| formula | symmetry | case | functional | result |
|---|---|---|---|---|
| Nb₂WMo₄ | Fmm2 | +2.4% axial strain in the [010] direction | r2SCAN | first-shell W bond distance (max.) 3.257 Å; mean lateral strain ε_lat -0.780 % |
| MoWSb₃ | Cm | P = 2 GPa | r2SCAN | first-shell W bond distance (max.) 2.920 Å; dilatation ΔV/V -1.685 % |
| WOCl₂ | C2/m | P = 6 GPa | r2SCAN+rVV10 | first-shell W bond distance (max.) 1.884 Å; dilatation ΔV/V -10.74 % |
| YWO₄ | Cmmm | (010) plane strained biaxially by -1.5% | r2SCAN | first-shell W bond distance (max.) 2.043 Å; out-of-plane strain ε_⊥ for the (010) orientation 0.816 % |